| formula | symmetry | theory | mean atomic volume [Å³/atom] |
|---|---|---|---|
| NaNi2AlO6 | P2/m | r2SCAN+U+rVV10 | 11.0 |
| Mn2Co3Pt7 | P-3m1 | r²SCAN | 14.3 |